Task: estimate the r²SCAN+rVV10 result for a stack of MoS2, MoS2 and WS2 (bottom to top) in AbA CaC BcB stacking (stacking written from the bottom layer up, anion sites capitalized, lattice mismatch fully accommodated by strain) (remark: not checked against measurements).
Answer: net electron transfer from layer 1 to the overlying layer 2 -1.78 ×10¹² cm⁻² and net electron transfer from layer 2 to the overlying layer 3 -2.59 ×10¹² cm⁻²